Calculated properties

HfPtS<sub>3</sub>Te in P3m1
functional: optB88-vdW
remark: without LO-TO splitting
top zone-centre optical mode: 306 cm⁻¹

Cs2YAgBr6 in Fm-3m
functional: DFT (r2SCAN)
remark: without LO-TO splitting
top zone-centre optical mode: 194 cm⁻¹